First-principles data

LaZrCu (space group Cmcm), (001) surface, 12.3 Å film; HSE06 (remark: doubtful: it includes the strain energy of another functional's geometry); surface energy: 1.21 J/m²
Ca2YGa6, (10-10) film, about 13 Å thick ({11-20} on the underlying hexagonal axes), with Sc for the outermost Ca; LDA; work function: 4.67 eV
NbAu6Ni (space group P4/mmm); r2SCAN; net moment: 0.00 μB per atom
SnAg<sub>2</sub>PdMg<sub>4</sub> (space group #166), neutral vacant Mg site (VMg) (14-fold site), supercell of 32 atoms; HSE06; density of states within about 0.4 eV of the Fermi level: 0.258 states/eV per atom
CuCoPd<sub>2</sub>Ti<sub>8</sub> (space group #12); MACE-MPA-0 (machine-learned potential); transverse speed of sound in a polycrystal: 2.830 km/s; elastic Debye temperature: 379.5 K
MnO<sub>2</sub>, (001)-cut slab, with a thickness of about 10 Å; PBEsol (remark: not the ground state); net moment: 1.00 μB per atom
KTlHgSnTe4 (space group I222); PBEsol; volume: 31.9 Å³ per atom
AgTl<sub>2</sub>Rb<sub>3</sub>O<sub>2</sub>S (space group #115); r2SCAN; mean electron mass: 0.64 electron masses
PdNiCuIn2 (space group P3m1), (11-20) surface, 6.4 Å film; HSE06; work function: 4.37 eV
ScIn6AlN8 (space group C2/m), Pb substituting for In (site 2 of 3), 1 in 12; HSE06; theoretical gap between filled and empty levels: 0.000 eV
ordered Cd<sub>0.4</sub>Zn<sub>0.6</sub>S<sub>0.6</sub>Se<sub>0.4</sub> (space group #44); HSE06; energy of formation: -0.85 eV per atom
Bi2O2Se (space group C2/c), (001) surface, 5.7 Å film; LDA; surface energy: 0.61 J/m²
Y2CSe (space group P63/mmc), Cl substituting for Se, 1 in 8; PBEsol; substitution energy: -0.53 eV
B3 AlP, vanadium atom occupying an Al lattice site, 1 of 27 replaced; PBEsol+SOC; net spin moment of the cell: 1.999 μB; largest spin moment on one atom: 1.776 μB; largest orbital moment on one atom, in size: 0.038 μB
TaLaO<sub>4</sub> (001) surface (space group #88), 5.7-Å-thick slab; vdW-DF2; theoretical band gap: 3.92 eV
NiAs-type TiS; PBEsol; density of states within about 0.4 eV of the Fermi level: 0.558 states/eV per atom
ordered Hf<sub>0.5</sub>Ti<sub>0.5</sub>Nb<sub>0.5</sub>Ta<sub>0.5</sub>C<sub>2</sub> (space group #2); PBEsol; volume: 11.0 Å³ per atom
RbZn4P3 (space group R-3m); PBEsol; theoretical widest gap near the Fermi level: 0.267 eV; theoretical gap between filled and empty levels: 0.267 eV
NiPd<sub>2</sub>CoFe<sub>4</sub> (space group #123); PBEsol; lattice constant a: 5.139 Å; lattice constant c: 3.641 Å
Al<sub>8</sub>Cu<sub>3</sub>Ag<sub>2</sub> (space group #65); MACE-MPA-0 (machine-learned potential); energy of formation: -0.07 eV per atom
RhZnCuO<sub>4</sub> (space group #74), Cd atom occupying a Zn lattice site (CdZn), 1 of 4 replaced; optPBE-vdW; substitution energy: 0.84 eV
Al<sub>5</sub>GaSb<sub>6</sub> (space group #146), neutral Sb antisite on the Ga site (SbGa), supercell of 48 atoms; HSE06; mean outward shift of the defect site's first shell of neighbours: 0.271 Å; largest shift of a host atom: 0.295 Å
Pd<sub>3</sub>IrNb<sub>4</sub>Si<sub>4</sub> (space group #6), Ge atom occupying a Si lattice site (GeSi) (site 4 of 4), 1 of 8 replaced; r2SCAN; substitution energy: 0.82 eV
SnInNi<sub>2</sub> (space group #25), neutral vacant In site (VIn) (next to 2 In, 6 Ni and 1 Sn), 24 atoms per supercell, pure elements as reference; HSE06 (remark: doubtful: it includes the strain energy of another functional's geometry); defect formation energy: 1.98 eV
CaZn3PS2Cl (space group Immm); PBEsol (remark: doubtful: the cell and its end members may not have kept one structure); energy of mixing from Ca4PS2Cl and Zn4PS2Cl in the I4/mmm structure: 66.52 meV/atom
CaSr<sub>5</sub> (010) surface (space group #59), 18.7-Å-thick slab; PBEsol; work function: 2.58 eV
GaAuSc (space group #157), Ni atom occupying an Au lattice site (NiAu) (next to 6 Ga and 3 Sc), 1 of 9 replaced; PBEsol; substitution energy: -0.03 eV
Mn<sub>3</sub>N, (11-20)-cut slab, thickness ≈ 8 Å, Fe substituted for the outermost Mn; PBEsol; net moment: 0.51 μB per atom
Sc<sub>2</sub>NO (001) surface (space group #15), 8.9-Å-thick slab; MACE-MPA-0 (machine-learned potential); surface energy: 1.17 J/m²
Al<sub>2</sub>NiTi (space group #156), neutral O interstitial (O<sub>i</sub>), 36 atoms per supercell, pure elements as reference; r2SCAN+rVV10; defect formation energy: -3.27 eV
In6GaAsP2Sb4 (space group Cm); PBEsol; energy of mixing from In6GaAs3Sb4 and In6GaP3Sb4 in the Cm structure: -1.978 meV/atom
Mn2Co3Si (space group Cmmm), (010) surface, 6.0 Å film; HISS; theoretical band gap: 0.00 eV